DFT results

[rev-vdW-DF2] reaction Ir(MeCp)(cod)* → Ir(cod)* + (MeCp)* on Ir(111) precovered with 5.0 O per nm², 1.61 nm² cell, cod: 1,5-cyclooctadiene (remark: this method missed its lab check on clean surfaces' barriers; the barrier may be too high, as the path starts above the reactants' lowest state; the saddle is mainly another motion than the bond's breaking; the clean surface's value is doubtful): change in transition-state energy from the clean surface, with both energies relative to the gas = 0.03 eV
[HSE06-D3(BJ)//r²SCAN+rVV10] 3C-SiC(001)-2×1 with the rest of the surface covered by H, reaction AlCl3(g) → AlCl2* + Cl* (dissociative adsorption) at the two atoms of one dimer (bare Si and bare Si), 1.52 nm² cell (remark: not checked against measurements): energy of reaction, from isolated reactants to product = -3.34 eV
[r²SCAN+rVV10//rev-vdW-DF2] cyclo[CH2CHCHCHCHCH] adsorbed on Ru/Si-terminated CsCl-type RuSi(110) precovered with 14.4 Si per nm², 0.97 nm² cell (remark: the same calculation in rev-vdW-DF2 missed its lab check on clean surfaces): formation energy ΔE_f with respect to gaseous CH4 and H2 = 6.40 eV, change in adsorbate binding energy from the clean surface (positive = weakened, negative = strengthened) = 0.22 eV
[HSE06-D3(BJ)//r²SCAN+rVV10] Cl-terminated Ge(100)-(2×1) (one Cl per dimer atom), etch step (*Ge)GeCl3 + HF(g) → *GeH + GeCl3F(g) (HF breaking the last Ge-Ge back bond; once the site has reacted with 2 Cl2), 1.28 nm² cell (remark: not checked against measurements; includes the strain of a crowded layer): ΔE_ads prior to reaction (< 0 when bound) = -0.27 eV